Relaxed structures from a DFT study of one impact of a neutral 25 eV Ar atom on amorphous SiO2 with 4.1 Si-CH3 per nm²; incident along the normal, aimed at a point 0.1 Å from the middle of the widest gap between the top atoms, on a line that passes 1.83 Å from O 1.7 Å below the top and 1.53 Å from O 2.5 Å below the top

They can include metastable forms, forms that only their symmetry keeps from distorting, and reference structures, such as a clean host or a free molecule. Many lattices were held, and may come from another functional. Learned potentials proposed many of the starting structures, and made any amorphous part.

A slab (12 C, 48 H, 108 O and 58 Si atoms), relaxed in PBEsol with the first 38 atoms held:
226
Lattice="11.8639 12.0409 0 -12.2324 12.0409 0 0 0 25.3" pbc="T T F"
H -5.553 8.504 2
H 6.495 8.504 2
H 1.397 2.37 2.221
H -0.609 11.547 2.236
H 1.212 14.411 2.221
H -6.341 16.294 2.189
H 5.707 16.294 2.189
H -0.793 23.588 2.236
O 0.269 11.59 2.618
O 0.085 23.631 2.618
O 0.771 2.226 2.933
O 0.587 14.267 2.933
O -4.071 15.686 3.092
O 7.977 15.686 3.092
H -1.415 4.226 3.212
H -1.599 16.267 3.212
Si -5.477 8.685 3.449
Si 6.571 8.685 3.449
Si -5.627 15.999 3.436
Si 6.421 15.999 3.436
O -4.856 10.182 3.744
O 7.192 10.182 3.744
Si -11.461 12.805 3.654
Si 0.587 12.805 3.654
H 2.94 4.14 3.884
H 2.756 16.181 3.884
Si -2.604 3.98 4.027
Si -2.789 16.021 4.027
O -4.499 7.546 4.092
O -6.972 8.57 4.086
O 5.076 8.57 4.086
O -6.291 14.709 4.147
O 5.757 14.709 4.147
O -4.683 19.587 4.092
O -9.996 12.446 4.21
O 2.052 12.446 4.21
O -5.744 17.223 4.481
O 6.304 17.223 4.481
O -3.166 12.133 4.653
O 8.882 12.133 4.653
O -0.39 0.843 4.776
O -0.574 12.884 4.776
O -2.973 5.385 4.85
O -8.132 10.806 4.855
O 3.916 10.806 4.855
O -3.158 17.426 4.85
O -2.352 2.683 4.982
Si -4.402 6.192 5.017
Si -4.115 10.849 5.047
Si 7.933 10.849 5.047
O -2.537 14.724 4.982
Si -4.586 18.233 5.017
Si 2.964 4.33 5.343
Si -7.825 9.282 5.288
Si 4.223 9.281 5.288
Si -2.074 13.192 5.288
Si 9.974 13.192 5.288
Si 2.78 16.371 5.342
O 2.8 5.936 5.424
Si -8.904 12.136 5.378
Si 3.145 12.136 5.378
O 2.615 17.977 5.424
O 2.813 8.505 5.63
O 2.629 20.546 5.63
O -3.191 9.67 5.72
O 8.857 9.671 5.72
O -7.793 13.289 5.656
O 4.255 13.289 5.656
Si -6.89 14.637 5.679
Si 5.158 14.637 5.679
O -7.845 15.913 5.999
O 4.203 15.913 5.999
O 1.793 3.558 6.187
O -5.231 11.34 6.163
O 6.817 11.34 6.163
O 1.609 15.599 6.187
Si 2.677 7.123 6.504
Si 2.492 19.164 6.504
O -4.791 6.451 6.573
O -6.915 9.236 6.65
O 5.133 9.236 6.65
O -4.975 18.492 6.573
O -9.645 11.882 6.799
O 2.403 11.882 6.799
O -5.744 14.716 6.85
O 6.305 14.716 6.85
O -1.947 13.089 6.907
O 10.101 13.089 6.907
O 1.257 6.932 7.305
Si -2.843 9.471 7.305
Si 9.205 9.471 7.305
O 1.072 18.973 7.305
O -1.339 9.99 7.55
O -1.523 22.031 7.55
O -0.347 3.256 7.598
O 3.933 7.051 7.566
O -0.531 15.297 7.598
O 3.749 19.092 7.566
Si 1.28 3.347 7.724
Si 1.095 15.388 7.724
O -3.043 3.156 7.848
O -3.077 7.951 7.81
Si -4.981 11.429 7.784
Si 7.067 11.429 7.784
O -3.227 15.197 7.848
O -3.261 19.992 7.81
Si -1.626 2.309 7.942
Si -1.81 14.35 7.942
Si -4.436 7.068 8.037
Si -7.218 8.357 7.998
Si 4.83 8.357 7.998
Si -4.62 19.109 8.037
O -4.346 12.878 8.086
O 7.702 12.879 8.086
Si -4.685 14.461 8.064
Si 7.364 14.461 8.064
O -3.859 10.35 8.212
O 8.189 10.35 8.212
Si -10.204 12.393 8.235
Si 1.844 12.393 8.235
O -11.743 11.905 8.356
O 0.306 11.905 8.356
O -10.248 14.038 8.358
O 1.8 14.038 8.358
O -5.762 7.896 8.586
O 6.287 7.897 8.586
O 1.654 4.663 8.651
O 1.47 16.704 8.651
Si 1.116 6.219 8.785
Si -0.575 10.631 8.831
O -6.21 11.199 8.829
O 5.838 11.199 8.829
Si 0.932 18.26 8.785
Si -0.76 22.672 8.831
O -8.159 9.217 9.003
O 3.889 9.217 9.003
O -4.07 5.956 9.147
O -4.255 17.997 9.147
O 0.416 9.422 9.268
O 0.232 21.463 9.268
O -1.313 1.777 9.439
O -0.387 6.23 9.445
O -9.319 11.672 9.408
O 2.729 11.672 9.408
O -1.497 13.818 9.439
O -0.571 18.271 9.445
O -5.211 14.788 9.585
O 6.838 14.788 9.585
O 1.939 7.207 9.822
O 1.755 19.248 9.822
O -1.614 11.189 9.979
O 10.434 11.189 9.979
Si -8.709 10.306 10.09
Si 3.339 10.306 10.09
H -1.661 4.331 10.229
H -1.845 16.372 10.229
H -3.137 3.414 10.335
H -3.321 15.455 10.335
Si 1.162 8.546 10.42
Si 0.978 20.587 10.42
Si -6.071 11.199 10.506
Si 5.977 11.199 10.506
Si -1.909 12.719 10.574
Si 10.14 12.719 10.574
Si -3.527 5.822 10.704
Si -3.711 17.863 10.704
C -2.593 4.231 10.818
H -4.954 9.073 10.789
H 7.094 9.073 10.789
H -3.733 10.368 10.788
H 8.315 10.368 10.788
C -2.777 16.272 10.818
O -3.488 13.016 10.902
O 8.56 13.016 10.902
Si -0.754 6.626 11.036
O -6.059 12.74 11.024
O 5.989 12.74 11.024
Si -4.9 13.876 10.956
Si 7.148 13.876 10.956
Si -0.938 18.667 11.036
O -2.357 6.95 11.062
O 2.254 9.556 11.065
C -4.742 10.1 11.139
C 7.306 10.1 11.139
O -7.504 10.677 11.089
O 4.545 10.677 11.089
O -2.541 18.991 11.062
O 2.07 21.597 11.065
O 0.027 8.027 11.46
O -0.157 20.068 11.46
H -5.993 17.48 11.564
H 6.055 17.48 11.564
H -5.331 7.155 11.691
H 6.717 7.155 11.691
H -2.323 3.946 11.849
C -4.973 6.115 11.821
H -2.508 15.987 11.849
C -5.157 18.156 11.821
H 0.373 0.723 11.85
H -0.067 4.344 11.854
H 0.188 12.764 11.85
H -0.252 16.385 11.854
C -0.699 0.86 12.092
C -0.883 12.901 12.092
C -0.097 5.375 12.244
H -4.757 10.102 12.246
H 7.291 10.102 12.246
C -0.281 17.416 12.244
H 0.935 5.675 12.507
C -5.114 14.835 12.516
C 6.934 14.835 12.516
H -6.143 15.239 12.547
H 5.905 15.239 12.547
H 0.751 17.716 12.507
H -0.826 1.848 12.57
H -1.01 13.889 12.57
H -4.409 15.663 12.68
H 7.639 15.663 12.68
H -1.159 12.121 12.826
H 10.889 12.121 12.826
H -4.719 5.978 12.889
H -4.903 18.019 12.889
H -0.687 5.378 13.181
H -0.871 17.419 13.181
H -5.018 14.118 13.354
H 7.03 14.118 13.354

A slab (12 C, 48 H, 108 O and 58 Si atoms), relaxed in RPBE with the first 38 atoms held:
226
Lattice="11.8639 12.0409 0 -12.2324 12.0409 0 0 0 25.3" pbc="T T F"
H -5.553 8.504 2
H 6.495 8.504 2
H 1.397 2.37 2.221
H -0.609 11.547 2.236
H 1.212 14.411 2.221
H -6.341 16.294 2.189
H 5.707 16.294 2.189
H -0.793 23.588 2.236
O 0.269 11.59 2.618
O 0.085 23.631 2.618
O 0.771 2.226 2.933
O 0.587 14.267 2.933
O -4.071 15.686 3.092
O 7.977 15.686 3.092
H -1.415 4.226 3.212
H -1.599 16.267 3.212
Si -5.477 8.685 3.449
Si 6.571 8.685 3.449
Si -5.627 15.999 3.436
Si 6.421 15.999 3.436
O -4.856 10.182 3.744
O 7.192 10.182 3.744
Si -11.461 12.805 3.654
Si 0.587 12.805 3.654
H 2.94 4.14 3.884
H 2.756 16.181 3.884
Si -2.604 3.98 4.027
Si -2.789 16.021 4.027
O -4.499 7.546 4.092
O -6.972 8.57 4.086
O 5.076 8.57 4.086
O -6.291 14.709 4.147
O 5.757 14.709 4.147
O -4.683 19.587 4.092
O -9.996 12.446 4.21
O 2.052 12.446 4.21
O -5.744 17.223 4.481
O 6.304 17.223 4.481
O -3.143 12.129 4.641
O 8.905 12.129 4.641
O -0.365 0.843 4.817
O -8.127 10.806 4.839
O 3.921 10.806 4.839
O -0.55 12.884 4.817
O -2.947 5.399 4.863
O -3.131 17.44 4.863
O -2.345 2.688 4.997
Si -4.394 6.19 5.036
O -2.53 14.729 4.997
Si -4.578 18.231 5.036
Si -4.092 10.838 5.057
Si 7.957 10.838 5.057
Si 2.917 4.345 5.339
Si -7.862 9.268 5.288
Si 4.186 9.268 5.288
Si -2.063 13.193 5.316
Si 9.985 13.193 5.316
Si 2.732 16.386 5.339
O 2.656 5.949 5.43
Si -8.903 12.134 5.393
Si 3.146 12.134 5.393
O 2.472 17.99 5.43
O 2.736 8.528 5.634
O 2.552 20.569 5.634
O -3.142 9.659 5.728
O 8.906 9.659 5.728
O -7.8 13.306 5.679
O 4.248 13.306 5.679
Si -6.905 14.669 5.696
Si 5.143 14.669 5.696
O -7.869 15.96 5.996
O 4.18 15.96 5.996
O 1.766 3.537 6.2
O -5.206 11.328 6.197
O 6.842 11.328 6.197
O 1.582 15.578 6.2
Si 2.578 7.141 6.531
Si 2.393 19.182 6.531
O -4.784 6.408 6.613
O -4.968 18.449 6.613
O -6.965 9.203 6.668
O 5.083 9.203 6.668
O -9.609 11.853 6.842
O 2.439 11.853 6.842
O -5.786 14.765 6.911
O 6.262 14.765 6.911
O -1.981 13.092 6.953
O 10.067 13.092 6.953
Si -2.794 9.459 7.325
Si 9.254 9.459 7.325
O 1.178 6.991 7.411
O 0.994 19.032 7.411
O -0.373 3.271 7.628
O 3.863 7.021 7.578
O -1.271 9.946 7.594
O -0.557 15.312 7.628
O 3.678 19.062 7.578
O -1.455 21.987 7.594
Si 1.268 3.346 7.758
O -3.073 7.936 7.834
Si -4.96 11.42 7.833
Si 7.088 11.42 7.833
Si 1.084 15.387 7.758
O -3.258 19.977 7.834
O -3.083 3.187 7.919
O -3.267 15.228 7.919
Si -1.66 2.326 7.998
Si -7.267 8.322 8.027
Si 4.781 8.322 8.027
Si -1.844 14.367 7.998
Si -4.439 7.047 8.087
Si -4.624 19.088 8.087
O -3.773 10.392 8.239
O 8.275 10.392 8.239
O -4.421 12.903 8.184
O 7.628 12.904 8.184
Si -4.74 14.497 8.152
Si 7.308 14.497 8.152
Si -10.152 12.376 8.296
Si 1.895 12.376 8.296
O -11.687 11.856 8.434
O 0.362 11.856 8.434
O -10.234 14.037 8.403
O 1.815 14.037 8.403
O -5.796 7.864 8.615
O 6.252 7.864 8.615
O 1.642 4.67 8.696
O 1.458 16.711 8.696
Si 1.093 6.23 8.894
Si -0.558 10.603 8.915
O -6.173 11.111 8.895
O 5.875 11.111 8.895
Si 0.909 18.271 8.894
Si -0.742 22.644 8.915
O -8.202 9.186 9.05
O 3.846 9.186 9.051
O -4.071 5.987 9.265
O -4.256 18.028 9.265
O 0.391 9.382 9.43
O 0.206 21.423 9.43
O -1.339 1.797 9.508
O -9.244 11.679 9.489
O 2.804 11.679 9.489
O -1.524 13.838 9.508
O -0.4 6.22 9.611
O -0.584 18.261 9.611
O -5.252 14.815 9.696
O 6.796 14.815 9.696
O 1.95 7.182 9.96
O -1.616 11.197 10.044
O 10.432 11.197 10.044
O 1.766 19.222 9.96
Si -8.681 10.278 10.183
Si 3.368 10.278 10.183
H -1.709 4.317 10.458
H -1.893 16.358 10.458
H -3.191 3.438 10.567
Si 1.178 8.532 10.584
Si -6.028 11.139 10.585
Si 6.021 11.139 10.585
H -3.375 15.479 10.567
Si 0.994 20.572 10.584
Si -1.908 12.731 10.664
Si 10.14 12.731 10.664
Si -3.559 5.872 10.853
Si -3.744 17.913 10.853
C -2.649 4.259 11.026
H -4.893 9.043 11.032
H 7.155 9.043 11.032
H -3.665 10.321 10.974
H 8.383 10.321 10.974
C -2.833 16.3 11.026
O -6.094 12.704 11.06
O 5.954 12.704 11.06
O -3.49 13.033 11.053
O 8.558 13.033 11.053
Si -4.943 13.863 11.066
Si 7.105 13.863 11.066
Si -0.743 6.62 11.225
O 2.275 9.568 11.204
O -7.439 10.553 11.189
O 4.609 10.553 11.189
Si -0.927 18.661 11.225
O 2.091 21.609 11.204
O -2.357 6.976 11.255
C -4.681 10.086 11.308
C 7.367 10.086 11.308
O -2.541 19.017 11.255
O 0.067 8.015 11.668
H -6.04 17.508 11.709
H 6.008 17.508 11.709
O -0.117 20.056 11.668
H 0.412 0.766 11.912
H -5.42 7.182 11.874
H 6.628 7.182 11.874
H 0.228 12.807 11.912
H -0.011 4.328 12.038
C -5.034 6.155 11.972
H -0.195 16.369 12.038
C -5.218 18.196 11.972
H -2.409 4.01 12.069
H -2.594 16.051 12.069
C -0.655 0.875 12.178
C -0.839 12.916 12.178
C -0.057 5.352 12.436
H -4.73 10.165 12.409
H 7.318 10.165 12.409
C -0.242 17.393 12.436
H -0.792 1.853 12.668
H 0.971 5.666 12.69
H -0.977 13.894 12.668
C -5.216 14.735 12.694
C 6.832 14.735 12.694
H -6.237 15.154 12.726
H 5.811 15.154 12.726
H 0.786 17.707 12.69
H -1.08 12.126 12.912
H 10.968 12.126 12.912
H -4.771 5.998 13.033
H -4.504 15.524 12.957
H 7.544 15.524 12.957
H -4.955 18.039 13.033
H -0.635 5.337 13.377
H -0.82 17.378 13.377
H -5.161 13.95 13.471
H 6.887 13.95 13.471
